Relaxed structures from a DFT study of these cases:
- an O vacancy with 2 N in place of 2 O beside it near the interface of amorphous HfO2 on amorphous InGa3Zn2O8
- an O vacancy near the interface of amorphous HfO2 on amorphous InGa3Zn2O8

They can include metastable forms and reference structures, such as a clean host or a free molecule. Learned potentials proposed many of the starting structures, and made any amorphous part.

A periodic cell (Ga30Hf40In10N2O157Zn20, charge +5, net moment 1 μB), relaxed in r2SCAN:
259
Lattice="11 0 0 0 11 0 0 0 25.96" pbc="T T T"
Ga 0.906 4.831 0.216
O 0.65 1.371 0.436
Ga 1.871 9.319 0.52
O 4.437 10.918 0.626
O 4.577 5.674 0.729
O 0.654 7.963 0.749
O 3.513 8.422 0.872
Zn 4.881 1.823 0.952
In 9.657 2.411 0.993
O 10.318 5.788 0.953
O 7.731 9.896 1.326
O 1.902 5.558 1.656
O 7.276 5.82 1.728
Zn 7.194 7.912 1.744
Zn 7.318 0.776 1.783
In 9.827 9.809 1.831
O 1.05 10.326 1.875
Ga 1.464 1.311 2.131
O 3.26 1.952 2.096
O 6.268 2.599 2.15
Zn 5.778 4.548 2.062
Ga 4.609 9.751 2.081
Zn 2.79 3.837 2.345
Ga 0.526 6.788 2.262
O 9.168 7.761 2.32
O 9.371 0.851 2.434
In 3.503 6.806 2.416
O 0.899 3.152 2.506
O 8.961 3.637 2.539
Ga 8.985 5.506 2.557
O 5.371 8.069 2.75
O 5.848 0.029 3.062
O 1.712 7.851 3.201
O 4.214 4.818 3.331
O 3.392 10.135 3.417
Zn 7.584 2.863 3.636
O 10.664 5.776 3.564
Ga 1.524 9.684 3.648
Zn 4.116 0.994 3.662
O 1.195 0.741 3.983
Ga 0.415 4.145 3.986
O 10.343 9.648 4.018
O 8.274 5.988 4.337
In 10.108 0.843 4.448
In 9.142 7.905 4.466
Ga 5.596 7.831 4.588
Ga 6.802 10.648 4.578
O 3.722 7.026 4.682
O 7.192 8.871 4.738
O 8.06 1.02 4.947
O 10.399 2.993 5.015
O 1.87 4.795 5.065
Ga 3.729 5.154 5.115
O 3.697 1.927 5.238
O 6.713 3.539 5.18
O 1.726 9.488 5.545
Ga 7.35 5.164 5.662
O 5.955 6.368 5.651
Ga 2.949 8.206 5.869
In 1.942 1.067 5.952
O 5.964 0.301 6.1
Zn 5.095 2.841 6.131
O 4.712 8.795 6.285
O 9.898 7.788 6.416
O 10.771 0.336 6.493
Zn 0.027 9.346 6.523
Zn 1.422 5.632 6.735
Ga 7.524 1.294 6.771
Ga 10.545 3.318 6.805
O 4.122 4.484 6.813
O 1.182 2.567 7.227
Zn 6.014 7.452 7.208
Ga 4.798 10.428 7.172
O 2.273 7.255 7.321
O 10.741 5.056 7.358
O 3.069 10.986 7.435
O 8.001 5.315 7.465
O 6.343 2.445 7.635
O 9.076 2.437 7.565
Ga 9.498 6.454 7.597
O 8.27 10.925 7.888
Ga 9.942 0.753 8.14
O 7.359 8.009 8.402
O 0.479 9.655 8.488
O 4.872 6.638 8.55
Ga 4.335 4.65 8.691
Zn 2.058 2.397 8.844
In 7.652 3.585 8.899
Ga 2.201 10.221 8.883
O 5.583 10.539 8.871
Ga 3.187 7.256 8.954
Ga 7.416 9.742 9.104
Zn 5.46 1.551 9.197
O 3.954 2.84 9.226
O 10.198 7.028 9.275
O 2.793 5.581 9.619
O 3.384 8.974 9.597
O 10.521 1.268 9.752
O 5.954 4.654 9.815
Ga 10.502 8.805 9.792
O 2.209 0.633 10.016
In 6.441 6.879 10.015
O 7.188 1.916 10.191
O 8.896 9.552 10.303
O 1.536 3.24 10.534
O 8.899 4.236 10.527
Ga 9.679 5.989 10.733
O 6.451 9.049 10.798
Ga 4.762 9.893 10.758
Zn 0.605 0.207 11.108
In 10.567 2.983 11.061
O 0.625 9.202 11.231
O 4.872 0.784 11.261
Ga 2.096 4.976 11.258
O 8.172 6.852 11.258
In 3.168 2.055 11.359
O 0.137 5.187 11.457
Ga 5.227 4.664 11.676
O 5.225 6.474 11.679
Ga 6.398 1.805 11.819
Ga 8.121 8.691 11.916
O 3.556 4.011 11.997
O 10.607 1.366 12.416
Zn 7.928 4.187 12.389
O 4.149 9.185 12.389
O 2.07 6.259 12.737
Zn 9.082 0.382 12.755
O 2.237 0.861 12.826
N 6.205 3.469 12.761
Zn 5.519 7.931 12.908
Ga 0.077 8.679 12.924
O 7.225 0.632 13.002
O 9.472 9.573 12.99
O 10.187 7.084 13.154
O 0.968 3.526 13.334
O 7.261 8.247 13.497
Zn 3.216 10.355 13.467
O 9.319 4.362 13.574
Hf 0.229 5.347 13.628
Hf 0.986 1.746 14.153
O 1.43 8.611 14.196
Hf 2.743 7.107 14.422
Zn 8.708 7.356 14.455
N 5.357 5.703 14.716
O 4.855 6.965 14.667
Hf 6.736 0.693 14.934
Hf 5.623 3.521 15.04
O 4.894 1.679 15.094
O 10.108 2.123 15.081
O 7.41 2.679 15.237
O 6.591 5.63 15.202
O 1.675 5.667 15.172
O 0.35 10.903 15.197
O 2.979 10.363 15.316
O 5.57 10.132 15.415
O 10.156 5.654 15.49
Hf 9.216 3.835 15.608
O 8.243 10.655 15.605
O 2.126 2.266 15.688
O 8.082 7.688 16.238
Hf 9.785 0.554 16.291
Hf 1.336 9.473 16.28
O 2.686 7.788 16.497
Hf 6.404 8.758 16.63
Hf 4.16 0.234 16.674
O 10.942 7.903 16.696
Hf 0.617 5.992 16.937
O 10.993 3.79 16.973
O 5.479 3.914 16.994
O 8.377 4.31 17.37
O 5.992 1.019 17.527
Hf 1.862 2.951 17.469
O 5.475 7.177 17.483
O 10.449 10.193 17.658
O 2.444 10.353 17.745
Hf 6.811 5.587 17.818
O 9.4 1.68 17.925
O 2.187 4.913 17.918
Hf 9.252 8.315 17.862
O 4.938 9.673 17.927
O 3.524 1.83 18.009
O 7.58 9.553 18.048
Hf 3.638 8.006 18.398
O 0.943 1.608 18.636
O 8.19 6.774 18.738
Hf 5.357 2.758 18.757
Hf 9.984 3.561 18.831
O 10.69 5.697 18.757
O 1.658 7.571 19
Hf 6.516 10.941 19.336
Hf 10.177 0.376 19.373
O 6.051 4.733 19.378
Hf 2.711 0.419 19.539
O 3.831 6.4 19.611
O 10.143 8.304 19.648
O 6.989 2.041 19.76
Hf 1.774 5.642 19.876
O 4.71 0.849 20.012
O 0.736 3.848 20.112
O 8.746 4.447 20.07
O 3.284 9.383 20.071
O 0.864 10.666 20.247
O 8.44 10.778 20.191
O 4.281 3.346 20.403
Hf 9.454 6.377 20.45
O 9.874 2.084 20.501
Hf 0.969 8.674 20.639
O 6.206 9.694 20.971
O 2.379 1.663 21.166
Hf 4.752 5.25 21.156
Hf 7.685 3.183 21.333
O 0.424 6.659 21.253
O 8.116 7.595 21.339
Hf 0.581 2.379 21.576
O 2.667 5.483 21.677
O 6.654 4.814 21.942
Hf 4.413 8.974 21.876
Hf 8.174 9.54 21.86
Hf 4.271 1.989 22.038
O 5.331 7.101 21.996
O 10.337 9.425 21.957
O 2.352 8.301 22.144
O 9.14 5.505 22.354
O 6.286 2.073 22.468
O 4.189 10.912 22.485
O 4.281 3.937 22.882
Hf 7.269 6.575 22.927
O 8.734 2.779 23.005
O 0.553 3.536 23.137
Hf 1.679 6.629 23.095
O 0.447 0.956 23.228
O 7.308 8.6 23.514
O 8.739 10.703 23.502
Hf 10.737 10.127 23.77
O 0.381 8.145 23.94
O 3.236 1.701 24.037
Hf 9.658 4.387 23.957
O 4.338 8.873 23.998
Hf 7.156 2.111 24.407
O 3.187 6.284 24.367
O 0.363 5.749 24.528
O 5.876 5.875 24.469
Hf 3.98 10.819 24.539
O 6.115 0.237 24.588
O 8.612 6.338 24.645
Hf 1.325 2.15 24.694
Hf 4.204 4.416 24.791
O 1.944 10.306 24.937
O 8.127 3.777 25.219
Hf 7.546 9.917 25.161
Hf 4.713 7.402 25.345
O 5.493 2.936 25.369
Hf 10.245 7.329 25.394
O 10.744 3.459 25.525
O 2.394 3.785 25.543
O 9.664 9.362 25.513
Zn 7.273 5.397 25.829
O 8.204 1.133 25.877
O 6.386 8.296 25.919

A periodic cell (Ga30Hf40In10N2O157Zn20, charge +4), relaxed in r2SCAN:
259
Lattice="11 0 0 0 11 0 0 0 25.96" pbc="T T T"
Ga 0.909 4.86 0.196
O 0.666 1.403 0.456
Ga 1.879 9.346 0.534
O 4.45 10.936 0.636
O 4.589 5.706 0.741
O 0.634 8.012 0.766
O 10.328 5.82 0.949
O 3.518 8.442 0.882
Zn 4.895 1.843 0.955
In 9.688 2.414 1.018
O 7.745 9.912 1.333
O 1.915 5.578 1.637
O 7.289 5.837 1.738
Zn 7.336 0.795 1.788
Zn 7.205 7.932 1.762
In 9.841 9.809 1.851
O 1.072 10.351 1.897
O 3.279 1.972 2.105
Zn 5.787 4.564 2.062
Ga 4.626 9.771 2.091
Ga 1.486 1.324 2.153
O 6.281 2.619 2.159
Zn 2.794 3.858 2.332
Ga 0.552 6.804 2.257
In 3.529 6.817 2.428
O 9.168 7.772 2.351
O 9.4 0.854 2.455
O 0.92 3.162 2.542
O 8.985 3.659 2.545
Ga 9.005 5.532 2.563
O 5.387 8.091 2.77
O 5.874 0.048 3.073
O 1.747 7.861 3.193
O 4.218 4.824 3.337
O 3.415 10.158 3.428
Zn 7.607 2.889 3.64
O 10.697 5.793 3.561
Zn 4.144 1.017 3.672
Ga 1.553 9.689 3.668
O 1.229 0.75 4.011
Ga 0.44 4.167 4.018
O 10.38 9.648 4.033
O 8.32 5.993 4.351
In 10.149 0.851 4.475
In 9.185 7.907 4.509
Ga 5.631 7.846 4.607
Ga 6.841 10.666 4.583
O 3.758 7.022 4.703
O 7.234 8.891 4.74
O 8.097 1.046 4.945
O 10.434 3.016 5.056
O 1.883 4.817 5.106
Ga 3.743 5.149 5.13
O 6.75 3.566 5.187
O 3.73 1.942 5.253
O 1.763 9.462 5.556
Ga 7.405 5.179 5.691
O 6.023 6.398 5.671
Ga 2.999 8.199 5.905
In 1.989 1.061 5.981
O 6.002 0.324 6.103
Zn 5.137 2.852 6.143
O 4.772 8.794 6.285
O 10.832 0.329 6.511
O 9.937 7.781 6.471
Zn 0.083 9.33 6.57
Ga 7.573 1.321 6.771
Ga 10.61 3.342 6.848
O 4.162 4.486 6.822
Zn 1.484 5.624 6.811
O 1.248 2.578 7.249
Zn 6.104 7.476 7.226
Ga 4.871 10.419 7.184
O 10.797 5.072 7.444
O 2.34 7.255 7.366
O 3.132 10.943 7.432
O 8.056 5.337 7.49
O 6.402 2.472 7.636
O 9.134 2.453 7.582
Ga 9.551 6.476 7.706
O 8.316 10.931 7.841
Ga 9.976 0.759 8.144
O 7.427 8.037 8.447
O 4.941 6.618 8.528
O 0.578 9.602 8.509
Ga 4.417 4.617 8.716
Zn 2.137 2.35 8.862
In 7.72 3.608 8.927
Ga 2.289 10.175 8.901
O 5.661 10.508 8.883
Ga 3.268 7.219 8.996
Ga 7.487 9.776 9.132
Zn 5.528 1.526 9.173
O 4.038 2.807 9.219
O 10.181 7.088 9.404
O 2.858 5.53 9.616
O 3.473 8.937 9.639
O 10.62 1.25 9.736
O 6.022 4.636 9.841
Ga 10.539 8.873 9.843
O 2.33 0.601 10.005
In 6.472 6.854 10.01
O 7.306 1.839 10.131
O 8.988 9.793 10.287
O 1.647 3.142 10.571
O 8.962 4.271 10.55
Ga 4.845 9.837 10.825
O 6.561 9.045 10.878
In 10.631 2.963 11.04
Ga 9.774 6.09 10.962
Zn 0.785 0.243 11.172
O 4.934 0.733 11.251
Ga 2.179 4.909 11.265
O 8.101 6.811 11.306
O 0.642 9.261 11.292
In 3.269 2.019 11.403
O 0.245 5.04 11.399
O 5.129 6.486 11.578
Ga 6.481 1.747 11.746
Ga 5.3 4.689 11.809
Zn 9.093 0.104 11.916
O 3.63 3.974 12.045
Ga 7.988 8.505 12.162
Zn 7.985 4.081 12.308
O 10.525 1.307 12.372
O 4.221 9.15 12.444
N 6.281 3.354 12.721
O 10.268 6.939 12.721
O 7.344 0.496 12.812
O 2.202 0.789 12.79
O 2.111 6.177 12.773
Ga 10.996 8.622 12.919
Zn 5.406 7.715 13.035
O 9.363 9.474 12.963
O 0.951 3.458 13.369
O 9.336 4.332 13.541
Zn 3.176 10.273 13.454
Hf 0.241 5.295 13.583
O 7.157 8.018 13.727
Hf 0.884 1.653 14.119
O 1.3 8.485 14.228
N 5.579 5.527 14.28
Hf 2.721 7.009 14.483
Hf 6.714 0.626 14.683
O 4.734 6.617 14.68
Zn 8.355 6.822 14.688
O 4.905 1.656 15.014
O 10.109 2.133 15.124
Hf 5.705 3.519 15.063
O 7.464 2.53 15.234
O 6.799 5.434 15.165
O 1.593 5.583 15.194
O 0.199 10.842 15.164
O 5.477 10.166 15.326
O 2.892 10.279 15.294
O 10.026 5.769 15.388
Hf 9.156 3.833 15.572
O 8.053 10.574 15.645
O 2.091 2.081 15.673
Hf 9.62 0.54 16.236
Hf 1.232 9.471 16.263
O 7.891 7.567 16.438
O 2.542 7.734 16.528
Hf 4.079 0.326 16.563
Hf 6.333 8.875 16.625
O 10.816 7.929 16.739
O 10.935 3.879 16.895
Hf 0.547 6.044 16.926
O 5.4 3.946 16.97
O 8.35 4.361 17.344
Hf 1.801 2.967 17.38
O 5.385 7.261 17.456
O 5.874 1.063 17.596
O 10.322 10.235 17.636
Hf 6.787 5.693 17.724
O 2.323 10.438 17.7
O 4.813 9.732 17.834
O 9.328 1.714 17.879
O 2.108 4.919 17.92
Hf 9.146 8.339 17.916
O 3.455 1.89 18.011
O 7.489 9.603 18.096
Hf 3.583 8.043 18.366
O 0.836 1.756 18.621
Hf 5.308 2.827 18.735
O 10.642 5.72 18.747
Hf 9.96 3.593 18.797
O 8.125 6.784 18.832
O 1.6 7.606 19.011
Hf 10.115 0.434 19.331
O 5.99 4.821 19.305
Hf 6.465 0.027 19.353
Hf 2.683 0.453 19.5
O 3.785 6.452 19.596
O 10.09 8.325 19.664
O 6.939 2.1 19.768
Hf 1.735 5.677 19.871
O 4.653 0.892 20.049
O 3.254 9.437 20.046
O 8.72 4.452 20.05
O 0.656 3.926 20.183
O 0.813 10.712 20.183
O 8.405 10.831 20.204
O 4.248 3.394 20.396
O 9.822 2.121 20.492
Hf 9.421 6.376 20.458
Hf 0.919 8.72 20.631
O 6.177 9.733 20.977
O 2.336 1.688 21.148
Hf 4.743 5.296 21.1
Hf 7.68 3.211 21.333
O 0.395 6.698 21.264
O 8.123 7.626 21.379
Hf 0.539 2.409 21.562
O 2.653 5.528 21.665
O 6.632 4.851 21.904
Hf 4.386 9.011 21.863
Hf 8.143 9.575 21.861
Hf 4.244 2.018 22.018
O 5.311 7.139 21.988
O 10.319 9.467 21.958
O 2.328 8.348 22.126
O 9.099 5.491 22.353
O 6.262 2.108 22.476
O 4.171 10.941 22.494
O 4.263 3.969 22.869
Hf 7.24 6.599 22.925
O 8.726 2.783 23.011
O 0.533 3.541 23.149
Hf 1.676 6.669 23.078
O 0.432 0.973 23.24
O 7.27 8.632 23.52
O 8.716 10.727 23.509
Hf 10.715 10.154 23.771
O 0.382 8.18 23.944
O 3.224 1.728 24.035
Hf 9.646 4.4 23.957
O 4.324 8.9 23.999
Hf 7.149 2.135 24.407
O 3.175 6.313 24.371
O 0.355 5.775 24.512
O 5.861 5.9 24.468
Hf 3.978 10.849 24.543
O 6.113 0.262 24.601
O 8.604 6.385 24.641
Hf 1.318 2.169 24.692
Hf 4.198 4.439 24.767
O 1.952 10.338 24.957
O 8.097 3.823 25.193
Hf 7.536 9.93 25.168
Hf 4.701 7.429 25.346
O 5.481 2.962 25.371
Hf 10.245 7.353 25.388
O 10.732 3.485 25.537
O 2.389 3.811 25.531
O 9.65 9.38 25.511
Zn 7.268 5.443 25.832
O 8.207 1.176 25.894
O 6.379 8.312 25.937

A periodic cell (Ga30Hf40In10N2O157Zn20, charge +6), relaxed in r2SCAN:
259
Lattice="11 0 0 0 11 0 0 0 25.96" pbc="T T T"
Ga 0.907 4.782 0.265
O 0.621 1.331 0.487
Ga 1.885 9.271 0.556
O 4.477 10.888 0.639
O 0.685 7.901 0.716
O 4.585 5.635 0.78
O 3.542 8.399 0.905
Zn 4.902 1.796 0.972
In 9.584 2.399 0.957
O 10.309 5.749 0.964
O 7.741 9.858 1.331
O 1.905 5.56 1.682
O 7.329 5.812 1.698
Zn 7.24 7.891 1.736
Zn 7.316 0.738 1.766
In 9.848 9.828 1.821
O 1.066 10.297 1.89
Ga 1.478 1.331 2.144
O 3.287 1.934 2.107
O 6.289 2.608 2.149
Zn 5.806 4.555 2.079
Ga 4.638 9.74 2.103
Ga 0.523 6.802 2.269
O 9.251 7.777 2.307
O 9.365 0.85 2.421
Zn 2.852 3.836 2.362
In 3.503 6.801 2.444
O 0.96 3.181 2.511
O 8.99 3.615 2.56
Ga 9.011 5.475 2.568
O 5.42 8.062 2.74
O 5.866 0.037 3.064
O 1.708 7.861 3.221
O 4.245 4.832 3.375
O 3.427 10.12 3.449
Zn 7.595 2.833 3.626
O 10.676 5.782 3.58
Zn 4.117 0.99 3.693
Ga 1.538 9.703 3.662
O 1.233 0.769 3.984
Ga 0.479 4.175 3.982
O 10.371 9.695 4.034
O 8.271 6.029 4.314
In 10.146 0.883 4.426
In 9.181 7.937 4.438
Ga 5.652 7.841 4.565
Ga 6.851 10.678 4.563
O 3.762 7.072 4.677
O 7.229 8.901 4.756
O 8.099 1.07 4.9
O 10.502 3.01 5.029
O 1.897 4.863 5.095
O 3.693 2.018 5.221
O 6.778 3.533 5.199
Ga 3.756 5.205 5.154
Ga 7.375 5.182 5.647
O 5.97 6.38 5.643
O 1.771 9.547 5.554
Ga 3.011 8.284 5.833
O 5.983 0.408 6.038
In 1.939 1.189 5.971
Zn 5.115 2.896 6.118
O 4.775 8.836 6.288
O 9.963 7.856 6.367
O 10.835 0.412 6.491
Zn 0.063 9.426 6.5
Zn 1.333 5.84 6.644
Ga 7.559 1.413 6.705
Ga 10.576 3.429 6.804
O 4.197 4.552 6.852
Ga 4.839 10.501 7.098
Zn 6.068 7.474 7.186
O 1.156 2.623 7.333
O 10.704 5.184 7.29
O 2.357 7.322 7.296
O 3.144 0.111 7.415
O 9.119 2.493 7.521
O 7.995 5.371 7.456
O 6.382 2.533 7.631
Ga 9.44 6.589 7.568
O 8.322 10.984 7.744
Ga 9.981 0.835 8.124
O 7.532 7.979 8.299
O 0.595 9.743 8.461
O 4.977 6.746 8.621
Ga 4.411 4.732 8.716
O 5.673 10.557 8.778
Zn 2.062 2.629 8.929
In 7.785 3.632 8.894
Ga 3.254 7.367 8.91
Ga 7.468 9.761 8.879
Ga 2.276 10.378 8.864
Zn 5.49 1.605 9.11
O 10.314 7.178 9.172
O 4 2.948 9.266
O 3.419 9.08 9.593
O 2.924 5.716 9.667
Ga 10.625 8.918 9.759
O 10.364 1.19 9.864
O 6.051 4.722 9.873
O 2.227 0.801 9.992
In 6.602 6.877 9.994
O 7.347 1.895 10.064
O 8.946 9.689 10.13
O 9.275 4.338 10.213
Ga 9.89 6.039 10.557
O 6.503 8.983 10.634
O 1.587 3.399 10.689
Ga 4.84 9.904 10.689
O 4.903 0.821 11.077
O 8.418 6.997 11.164
Zn 0.844 0.319 11.258
In 10.625 3.208 11.342
Ga 2.258 5.182 11.321
O 0.622 9.303 11.285
Zn 9.189 0.444 11.351
In 3.27 2.178 11.366
O 0.344 5.557 11.521
Ga 6.549 1.554 11.641
Ga 5.434 4.673 11.732
Ga 8.139 8.848 11.713
O 3.723 4.146 11.98
O 5.959 6.373 12.054
O 7.441 0.221 12.413
O 10.62 1.406 12.397
O 4.319 9.377 12.397
N 6.291 3.173 12.565
O 2.295 0.995 12.847
O 9.392 9.838 12.778
O 2.329 6.455 12.851
Zn 7.858 6.285 13.03
Ga 10.948 8.86 12.966
Zn 5.407 7.965 13.123
O 10.092 7.233 13.292
O 0.457 3.761 13.449
O 7.328 8.328 13.373
Zn 3.46 10.637 13.545
O 8.726 4.767 13.671
Hf 0.516 5.739 13.665
N 6.281 3.135 13.824
Hf 0.853 1.833 14.155
Hf 7.555 10.303 14.242
O 1.131 8.568 14.355
O 5.853 4.128 14.481
Hf 2.907 7.448 14.666
O 4.873 7.431 14.92
O 10.047 2.21 15.088
Zn 9.392 7.622 15.095
O 4.718 1.365 15.188
O 1.88 5.789 15.242
O 3.119 9.811 15.242
O 0.421 0.114 15.283
O 5.913 9.938 15.312
O 7.757 1.032 15.352
Hf 9.391 4.073 15.383
O 2.118 2.463 15.493
O 10.405 5.801 15.499
O 8.992 9.682 15.467
Hf 6.228 2.347 15.938
Hf 9.578 0.584 16.197
O 7.868 7.313 16.282
Hf 1.123 9.51 16.327
Hf 6.114 8.283 16.477
O 7.88 4.064 16.624
Hf 4.214 10.988 16.567
O 2.453 7.707 16.713
O 10.785 7.895 16.77
O 0.06 3.856 16.985
Hf 0.841 6.089 17.04
Hf 1.98 2.956 17.338
O 5.453 3.667 17.272
O 5.942 0.988 17.552
O 5.356 6.785 17.646
O 10.396 10.221 17.614
O 2.374 10.42 17.622
O 4.831 9.377 17.741
O 9.381 1.656 17.919
Hf 6.747 5.317 17.936
Hf 9.032 8.297 17.886
O 7.39 9.451 17.934
O 3.493 1.708 17.973
O 2.271 4.84 18.039
Hf 3.59 7.836 18.521
O 0.92 1.761 18.628
O 8.166 6.609 18.732
O 10.792 5.56 18.833
Hf 10.302 3.415 18.881
Hf 5.23 2.623 19.005
O 1.599 7.427 19.048
Hf 10.144 0.328 19.311
Hf 6.537 10.828 19.332
Hf 2.684 0.37 19.472
O 6.009 4.57 19.588
O 10.062 8.191 19.6
O 8.698 4.244 19.733
O 6.967 1.909 19.826
O 3.78 6.311 19.803
O 4.679 0.731 19.998
Hf 1.761 5.53 20.018
O 3.317 9.309 20.01
O 0.843 10.561 20.104
O 8.448 10.617 20.116
O 0.741 3.779 20.346
Hf 9.447 6.194 20.366
O 4.091 3.273 20.534
O 9.9 1.967 20.556
Hf 0.861 8.588 20.646
O 6.215 9.589 20.948
O 2.351 1.469 21.206
Hf 7.745 3.182 21.317
Hf 4.714 5.149 21.297
O 0.377 6.597 21.314
O 8.207 7.455 21.399
Hf 0.574 2.199 21.672
O 2.627 5.402 21.831
Hf 4.388 8.908 21.881
Hf 8.181 9.425 21.852
O 10.346 9.375 21.939
O 6.629 4.733 22.037
Hf 4.225 1.902 22.138
O 9.119 5.119 22.146
O 5.326 7.034 22.051
O 2.331 8.266 22.111
O 6.255 2.054 22.448
O 4.21 10.825 22.515
Hf 7.236 6.499 22.925
O 8.715 2.647 23.024
O 4.264 3.864 22.984
O 0.566 3.405 23.207
Hf 1.692 6.612 23.159
O 0.451 0.857 23.316
O 7.287 8.533 23.5
O 8.736 10.605 23.479
Hf 10.718 10.046 23.791
Hf 9.683 4.277 23.921
O 0.362 8.092 23.953
O 4.32 8.793 24.014
O 3.231 1.613 24.069
Hf 7.128 2.049 24.378
O 3.193 6.247 24.439
O 0.371 5.684 24.539
O 5.892 5.824 24.525
O 8.674 6.212 24.509
O 6.111 0.179 24.563
Hf 3.98 10.732 24.573
Hf 1.329 2.092 24.762
Hf 4.203 4.38 24.878
O 1.955 10.247 24.975
O 8.168 3.683 25.241
Hf 7.545 9.873 25.153
O 5.502 2.892 25.387
Hf 10.238 7.257 25.404
Hf 4.733 7.359 25.383
O 9.654 9.293 25.519
O 10.753 3.419 25.552
O 2.405 3.719 25.619
Zn 7.331 5.318 25.813
O 8.185 1.055 25.854
O 6.42 8.251 25.912
